KAu2PuBr8 (P-1); r2SCAN+rVV10; mean Bader basin volume (K) 21.3 Å³; mean Bader basin volume (Au) 28.2 Å³; mean Bader basin volume (Pu) 19.0 Å³; mean Bader basin volume (Br) 36.2 Å³
Mg(VO)2(PO4)2 (C2); r2SCAN+U; mean Bader basin volume (Mg) 4.9 Å³; mean Bader basin volume (V) 8.0 Å³; mean Bader basin volume (P) 2.8 Å³; mean Bader basin volume (O) 15.7 Å³
SrMg5Zn2 (Immm); DFT (r2SCAN); mean Bader basin volume (Sr) 22.5 Å³; mean Bader basin volume (Mg) 13.6 Å³; mean Bader basin volume (Zn) 50.0 Å³
RhAu3Zn4 (P4/mmm); DFT (r2SCAN); mean Bader basin volume (Rh) 16.6 Å³; mean Bader basin volume (Au) 19.7 Å³; mean Bader basin volume (Zn) 11.1 Å³
Hf3Pd4In (P4/mmm); DFT (r2SCAN); mean Bader basin volume (Hf) 13.9 Å³; mean Bader basin volume (Pd) 21.0 Å³; mean Bader basin volume (In) 18.5 Å³
Ac3RuO6(BO3) (P63); DFT (r2SCAN); mean Bader basin volume (Ac) 21.4 Å³; mean Bader basin volume (Ru) 9.8 Å³; mean Bader basin volume (B) 1.5 Å³; mean Bader basin volume (O) 14.5 Å³
CrNi6Rh2 (C2/m); DFT (r2SCAN); mean Bader basin volume (Cr) 9.6 Å³; mean Bader basin volume (Ni) 10.8 Å³; mean Bader basin volume (Rh) 14.9 Å³
La6Rh3C (P21/c); DFT (r2SCAN); mean Bader basin volume (La) 25.4 Å³; mean Bader basin volume (Rh) 32.4 Å³; mean Bader basin volume (C) 18.9 Å³
SrNi10P6 (Cmce); DFT (r2SCAN); mean Bader basin volume (Sr) 18.1 Å³; mean Bader basin volume (Ni) 10.9 Å³; mean Bader basin volume (P) 15.6 Å³
ordered LiMg1.5Cd0.5Au (P-4m2); DFT (r2SCAN); mean Bader basin volume (Li) 3.8 Å³; mean Bader basin volume (Mg) 7.2 Å³; mean Bader basin volume (Au) 43.0 Å³; mean Bader basin volume (Cd) 24.7 Å³
Ca(OH)Cl·4H2O (P-1); r2SCAN+rVV10; mean Bader basin volume (Ca) 11.8 Å³; mean Bader basin volume (O) 15.6 Å³; mean Bader basin volume (H) 2.0 Å³; mean Bader basin volume (Cl) 33.8 Å³
Zr5CoSn3 (P63/mcm); DFT (r2SCAN); mean Bader basin volume (Zr) 16.6 Å³; mean Bader basin volume (Co) 19.0 Å³; mean Bader basin volume (Sn) 29.3 Å³
La4Pd10In21 (C2/m); DFT (r2SCAN); mean Bader basin volume (La) 22.8 Å³; mean Bader basin volume (Pd) 21.6 Å³; mean Bader basin volume (In) 21.6 Å³
Zr6TiAl5 (Immm); DFT (r2SCAN); mean Bader basin volume (Zr) 18.3 Å³; mean Bader basin volume (Ti) 15.1 Å³; mean Bader basin volume (Al) 21.6 Å³
Sc2MgAl (P4/mmm); DFT (r2SCAN); mean Bader basin volume (Sc) 15.5 Å³; mean Bader basin volume (Mg) 25.8 Å³; mean Bader basin volume (Al) 28.5 Å³
Zr2WAl3 (R-3m); DFT (r2SCAN); mean Bader basin volume (Zr) 16.2 Å³; mean Bader basin volume (W) 35.2 Å³; mean Bader basin volume (Al) 13.2 Å³